hydroxylated (-111) surface of monoclinic HfO<sub>2</sub> with 2.3 terminal OH/nm² and 2.3 bridging OH/nm², band of the bend of OH bonded to two Hf (the higher in wavenumber of 2 such; 2 modes per cell) at the reacting site before the step O-H* + WF6 → O-WF5* + HF, computational cell 1.3 nm² in area / PBEsol (remark: not checked against measurements) / IR band intensity per simulation cell (electric field along the surface normal): 0.7 km/mol
wurtzite Al0.67Sc0.33N with C on 4.17% of the anion sites and O on 4.17% of the anion sites, stress-free, one quasi-random Al32Sc16C2N44O2 cell / r2SCAN+rVV10 / mass density ρ: 3.387 g/cm^3 / ω<sub>eff</sub>,⊥ of the polar phonons (⊥ c): 608 cm⁻¹ / effective polar phonon frequency (∥ c): 471 cm⁻¹
isolated neutral Be–Ba atom pair, lowest electronic state identified / scalar-relativistic r2SCAN / E<sub>HOMO</sub> at R = 2.6 Å: -2.42 eV
Si(110):H with one Si–H bond per top-layer atom, SiH4 adsorbed, 1.25 nm² of surface per supercell / r2SCAN+rVV10 (remark: not checked against measurements) / energy change on adsorption of the intact molecule (negative if bound): -0.15 eV
CaPdAl in Pbcm, at the r2SCAN equilibrium geometry, lattice constants ordered c < a < b / r2SCAN + Boltzmann transport with a constant mean free path (remark: this method missed its lab check; so anisotropic that a polycrystal's value can lie far from the mean) / Hall carrier concentration n<sub>H</sub> at 295 K (from the magnitude of the mean R<sub>H</sub>): 1.16 ×10²² cm⁻³ / carrier Hall mobility normalised to a mean free path of 1 nm at 295 K: 2.57 cm2/V·s
elementary step CCHCCHCHO* + O* → CCHCCHCO* + OH* on Ru(0001) / rev-vdW-DF2 / C-H separation at the saddle point for the dissociating bond: 1.50 Å / d(H–O) at the transition state for the incipient bond: 1.28 Å / ν<sub>imag</sub> of the transition state (magnitude, slab frozen): 1480 cm⁻¹ / Bader charge on the adsorbate in the transition state (net): -1.97 e / ΔZPE‡ (forward): -0.17 eV
gas-phase reaction Al(CH3O)I2 → Al(CH3O)I + I / a collision-limit estimate on r2SCAN-D4//PBE0-D3(BJ) with Lindemann falloff (remark: not checked against measurements) / log10(k<sub>max</sub> / s⁻¹) at 300 °C in 100 Pa N<sub>2</sub>, with k<sub>max</sub> an upper bound on the rate constant: -12.6
Pd at the bcc Mo Σ3(110) twist grain boundary, most stable site, solute coverage of 1 atom per 0.84 nm² / r2SCAN / r<sub>min</sub>(Pd–Mo) measured from the solute: 2.69 Å / QTAIM charge of the Pd solute: -0.88 e / Pd solute Voronoi volume: 16.1 Å^3